Computed values

r2SCAN+rVV10 with HSE06 band edges gives a BiITe/SnS2 van der Waals heterostructure a conduction band step from SnS2 to BiITe of 0.227 eV.